{"compound": "a-SiO2 with 4.1 OH/nm²", "system": "etch step (*O)3Si(OH) + HF(g) → (*O)3SiF + H2O(g) (HF replacing OH, with a neighbouring group of the surface as the proton's relay), one Si at the site coordinated before the step to O at 1.59, 1.61, 1.64 and 1.65 Å, 1.45 nm² simulation cell", "method": "r2SCAN+rVV10", "remark": "not checked against measurements; one patch of a glass that a learned potential made; one site of one small amorphous model; the surface is metastable, as it has a lower form", "E_ads before reaction (negative = bound) [eV]": -0.78, "E_rxn, isolated reactants to isolated products [eV]": -0.34, "reaction energy from the separated reactants to the adsorbed products, before desorption [eV]": -0.41, "E_des of the gaseous product [eV]": 0.07}